DFT results

PET-OMat-S (machine-learned potential) run on VCrFe₄Pt₁₈ in I4/mmm, -1.6% biaxial strain parallel to (001) (remark: not the ground state) finished: strain energy = 5.941 meV/atom, average in-plane normal stress (+ tensile, − compressive) = -4.190 GPa
DFT-PBEsol run on rock-salt RbF in Fm-3m, -1% uniaxial strain along [001] finished: strain energy = 0.539 meV/atom, uniaxial stress (tension positive) = -0.609 GPa
DFT-PBEsol run on In3Ga3PSb5 in Pmm2, -3.6% biaxial strain in the (001) plane, other dimensions held (remark: doubtful) finished: strain energy = 32.89 meV/atom
PET-OMat-S (machine-learned potential) run on Hf₂PtNiSi₄ in Pm, -1.5% biaxial strain parallel to (001) finished: strain energy = 4.373 meV/atom, average in-plane normal stress (+ tensile, − compressive) = -3.056 GPa
MACE-MPA-0 (machine-learned potential) run on BeCdZnSe₃ in Imm2, -1.2% [010] uniaxial strain finished: strain energy = 0.799 meV/atom, uniaxial stress (tension positive) = -0.921 GPa
MACE-MPA-0 (machine-learned potential) run on Y4Si5Ge in C2/m, +0.5% uniaxial strain along [001] finished: strain energy = 0.179 meV/atom, uniaxial stress (tension positive) = 0.558 GPa
DFT-PBEsol run on Hf₄ZrSnN₈ in Amm2, -1.2% [010] uniaxial strain finished: strain energy = 2.996 meV/atom, uniaxial stress (tension positive) = -6.614 GPa
DFT-HSE06 run on fcc Au, +1.5% biaxial strain parallel to (111) (remark: doubtful) finished: strain energy = 3.508 meV/atom
EAM (force field) run on WNi₄Al₃ in I4/mmm, +2% [001] uniaxial strain finished: strain energy = 0.645 meV/atom, uniaxial stress (tension positive) = 0.704 GPa
DFT-PBEsol run on Y₃GaO₆ in Cmc2₁, +2.4% [100] uniaxial strain finished: strain energy = 4.869 meV/atom, uniaxial stress (tension positive) = 5.166 GPa
Buckingham (force field) run on anatase (TiO₂), applied [001]–[100] shear of +2.25% finished: strain energy = 0.455 meV/atom, shear component of the stress tensor = 0.576 GPa
rigid-ion Morse (force field) run on MgZn4O5 in Immm, -1% biaxial strain in the (001) plane finished: strain energy = 2.206 meV/atom, average in-plane normal stress (+ tensile, − compressive) = -3.913 GPa